{"compound": "RuCl2(CO)3···CH3 pre-reaction complex for gas-phase abstraction leading to RuCl(CO)3 + CH3Cl", "system": "calculated as a doublet", "method": "ωB97X-D3(BJ)", "interatomic distance R(Ru-Cl) for the bond cleaved during the reaction [Å]": 2.32, "Mayer bond order of the reaction's scissile Ru–Cl bond": 1.02, "C–Cl distance (bond formed in the reaction) [Å]": 3.21, "Mayer bond index of the C-Cl bond that the reaction creates": 0.00}